Simulation summary

HSE06 gives the (110) Mg4 Mn1 Se1 Te4 surface [I-4, #82] (terminated by half a plane of Mn over Te, from the bulk band edges) an ionisation energy of 7.23 eV. HSE06 gives N incorporated on the O sublattice in antiperovskite Na3OCl a (+/0) thermodynamic transition level above the valence band edge of 1.24 eV, a (+/0) thermodynamic transition level below the conduction band edge of 2.34 eV, a (0/−) thermodynamic transition level above the valence band edge of 3.03 eV and a (0/−) thermodynamic transition level below the conduction band edge of 0.55 eV. r2SCAN gives the (001) surface of YAuAl [Pnma] (ending in Y over Au) an E_vac − E_F of 3.23 eV. r2SCAN gives Al on Zr's site next to Ti on Hf's site in HfZrO4 [Pc] (an ordered alloy) (remark: the host may rearrange around Al_Zr–Ti_Hf(+2); the host may rearrange around Al_Zr(+1)) an association energy (positive = bound) for Al_Zr[+] + Ti_Hf[+] -> (Al_Zr-Ti_Hf)[2+] of 0.09 eV. HSE06 predicts that interstitial H in AgBSe2 [I-42d] has a (+/−) thermodynamic transition level above the valence band edge of 0.77 eV and a (+/−) thermodynamic transition level below the conduction band edge of 1.85 eV. r²SCAN+rVV10 predicts that KB5O7(OH)2·H2O [P21/c, #14] has a computed band gap of the monolayer of 6.45 eV and a computed minimum vertical band gap of the free-standing layer of 6.46 eV. r²SCAN+rVV10 with HSE06 band edges predicts that a Sn antisite on the Bi site in Bi3 In1 Se8 Sn2 [C2/m, #12] (Wyckoff site 2a, x = 0, y = 0, z = 0) (remark: further charges may be stable) has a (+/−) thermodynamic transition level above the valence band edge of 0.24 eV and a (+/−) thermodynamic transition level below the conduction band edge of 0.41 eV. HSE06 predicts that Sb on Sn's site in Zn2Sn2AsP3 [C2] has a (+/0) thermodynamic transition level above the valence band edge of 1.28 eV and a (+/0) thermodynamic transition level below the conduction band edge of 0.12 eV. HSE06 gives H in an interstitial position neighboring H in an interstitial position in tetragonal SnO (remark: shallow levels aren't counted) a highest charge state in which the defect is stable of 2 e and a lowest stable charge state of 0 e. r²SCAN with HSE06 band edges gives Pt in an interstitial position in ZB GaAs (remark: further charges may be stable) a (+/0) thermodynamic transition level above the valence band edge of 0.25 eV and a (+/0) thermodynamic transition level below the conduction band edge of 1.10 eV. HSE06 gives F incorporated on the O sublattice in Mg2 O7 V2 [P-1, #2] (atomic position 2i: 0.13, 0.46, 0.79) a ZPL energy for hole capture by the 0 charge state of 2.47 eV, a Franck–Condon relaxation energy on hole trapping by the 0 charge state of 1.34 eV, a mean phonon energy of the q → q + 1 hole-capture transition with q = 0 of 78 meV, a lower limit on the Huang–Rhys factor for hole capture by a center of charge 0 of 17.2, a classical barrier ΔE_b for non-radiative hole capture in the 0 charge state of 0.24 eV and a free-to-bound emission peak (radiative hole capture, initial q = 0) of 1.13 eV. r²SCAN with HSE06 band edges gives Zn incorporated on the In sublattice in CrVO4-type InPO4 [Cmcm, #63] (under the most favorable growth conditions for the defect) (remark: further charges may be stable) a formation energy at the VBM for charge state +1 of 2.12 eV, a formation energy at the VBM for charge state 0 of 1.38 eV and a formation energy at the VBM for charge state -1 of 2.87 eV.